* ordered GaAs$_{0.5}$Sb$_{0.5}$ [P3m1]: r2SCAN volume 26 Å³/atom
* In3GaS4 [Pm]: r2SCAN+D3(BJ) volume 25 Å³/atom